reaction Ti(CH3CH(CH3)O)* → Ti(CH3C(CH3)O)* + H* on Si-terminated C49-TiSi2(021) (axes a < c < b); rev-vdW-DF2 (remark: this method puts whole depositions too far uphill); reaction energy E_rxn, non-interacting separate adsorbates 0.27 eV
loss of one Cl atom from adsorbed SiH2Cl2 to the surface, forming SiH2Cl* and Cl*, on Si-terminated NiSi2(111); RPBE//rev-vdW-DF2 (remark: not checked against measurements); reaction energy E_rxn, non-interacting separate adsorbates -0.74 eV
H2O(a) → OH(a) + H(a) on CoAl(110)-Al/Co; RPBE//rev-vdW-DF2 (remark: not checked against measurements); reaction energy E_rxn, non-interacting separate adsorbates -0.79 eV
the reaction SiH3CH3* → CH3* + SiH3* on Ni/Si-terminated NiSi(111); r2SCAN+rVV10//rev-vdW-DF2 (remark: not checked against measurements); reaction energy E_rxn, non-interacting separate adsorbates -1.39 eV